Task: estimate the PET-MAD-S 1.6 (machine-learned potential) result for rhombohedral ordered W0.5Mo0.5O3 [R3m] (+2% strain applied along the [0001] axis) (remark: without LO-TO splitting).
Answer: highest optical phonon frequency at Γ 1027 1/cm

Q: What does HSE06 give for SrFe2Sb2 [P-3m1] (on the lattice of SrMn2Sb2) (remark: doubtful: it relaxed to a cell whose proportions differ from the given one's by over 8%)?
A: The electronic DOS in a window of about ±0.2 eV centered on the Fermi energy is 0.286 states/eV per atom, the spin polarization ratio near the Fermi energy is -29.97 % and the maximum atom-resolved spin moment is 3.580 Bohr magnetons.

Q: What does r2SCAN give for trigonal Al2B2P3As [P3m1] (shear strain of +3% between the [0001] and [11-20] directions)?
A: The calculated min. direct gap is 0.567 eV.

Q: What does HSE06 give for CaMgZn2Ga [I-4m2]?
A: The cell volume per atom is 20.9 Å³ per atom.

Q: What does LDA give for Ti4N3 [I4/mmm]?
A: The calculated band gap is 0.00 eV.

Task: estimate the r2SCAN result for Ca2Cu2NAs [P-6m2].
Answer: ΔHf -0.48 eV/atom

Task: estimate the PBEsol result for rhombohedral Li2TlAsI6 [R-3].
Answer: C13 7.20 GPa, C33 15.57 GPa, C44 7.27 GPa, isotropic Poisson ratio (VRH) 0.245, longitudinal sound velocity vl (polycrystalline) 2.202 km s⁻¹ and transverse acoustic velocity vT in polycrystalline form 1.279 km s⁻¹

Q: What does HSE06 give for trigonal GaBP2 [P3m1] (-3% (0001) biaxial strain) (remark: without LO-TO splitting)?
A: The highest optical phonon frequency at Γ is 771 1/cm.

Q: What does PET-MAD-S 1.6 (machine-learned potential) give for monoclinic Sr6CuN [C2/m]?
A: The Hill-averaged shear modulus GH is 11.39 GPa, the E_VRH is 28.32 GPa, the isotropic Poisson ratio (VRH) is 0.244, the longitudinal sound velocity vl (polycrystalline) is 3.238 km s⁻¹, the transverse acoustic velocity vT in polycrystalline form is 1.885 km s⁻¹ and the Debye characteristic temperature from elastic data is 183.4 K.

Q: What does SevenNet-0 (machine-learned potential) give for cubic TaRu3 [Pm-3m]?
A: The highest Gamma-point phonon wavenumber of the calculated cell is 230.8 1/cm.

Q: What does r2SCAN give for cubic Mg2GeSe4 [Fd-3m] (at a pressure of 1.5 GPa)?
A: The cell volume per atom is 22.5 Å³ per atom.

Task: estimate the HISS result for tetragonal Zn2Cu [P4/nmm] (remark: without LO-TO splitting).
Answer: highest optical phonon frequency at Γ 210 1/cm

Task: estimate the PBEsol+DMFT result for orthorhombic NbGa [Cmmm].
Answer: largest long-lived d-shell local moment in the paramagnetic state 0.109 Bohr magnetons, maximum short-time (τ = 0) d-shell moment 1.709 Bohr magnetons and quasiparticle mass enhancement 1/Z 1.099

Task: estimate the optB88-vdW result for monoclinic Lu2Ti2O7 [C2/m] (+3% strain applied along the [001] axis).
Answer: strain-induced change in total energy 4.655 meV/atom and σ (uniaxial, tension positive) 3.651 GPa

Task: estimate the r2SCAN result for HfPtSi [F-43m] (-2% uniaxial strain along [001]).
Answer: strain-induced change in total energy 3.656 meV/atom and σ (uniaxial, tension positive) -3.161 GPa

Q: What does Tersoff (force field) give for zinc-blende ZnO (-2.4% strain applied along the [110] axis)?
A: The lowest zone-centre optic mode frequency (negative when imaginary) is 644.0 1/cm.